Calculated properties

According to LAK on r²SCAN geometries, an O atom (bonded to 1 In, 1 Ga and 1 Zn at 1.87 to 2.20 Å) in a-InGaZnO4 (low density, 4.75 g/cc) (defect-free, quenched sample 7) (remark: such values missed their lab check; a learned potential made the glass) has a quadrupole coupling C_Q of ¹⁷O of -2.75 MHz. According to r2SCAN, an O atom (bonded to 3 In and 1 Zn; 3.94 Å from the defect) at interstitial H (charge -1; as H on metal; nearest metals In at 1.8 Å, Zn at 1.9 Å, Zn at 1.9 Å, Zn at 2.3 Å and Ga at 3.2 Å) in amorphous indium gallium zinc oxide with an atomic ratio of In:Ga:Zn = 2:1:1 (remark: such values missed their lab check; a learned potential made the glass; usually not the lowest form at this charge) has a quadrupole coupling C_Q of ¹⁷O of -1.24 MHz and a field-gradient asymmetry η of 0.47. According to r2SCAN, an O atom (neighbours Zn at 1.99 Å (which has 4 O), In at 2.12 Å (6 O), In at 2.16 Å (5 O), In at 2.34 Å (5 O); 2.47 Å from the defect) at interstitial H (charge -1; as H on metal; nearest metals In at 1.9 Å, In at 2.1 Å, In at 2.9 Å, In at 3.2 Å and In at 3.7 Å) in amorphous indium gallium zinc oxide with an atomic ratio of In:Ga:Zn = 3:1:1 (remark: such values missed their lab check; a learned potential made the glass; usually not the lowest form at this charge; includes a lasting rearrangement of the glass) has a quadrupole coupling C_Q of ¹⁷O of 4.49 MHz and a field-gradient asymmetry η of 0.06.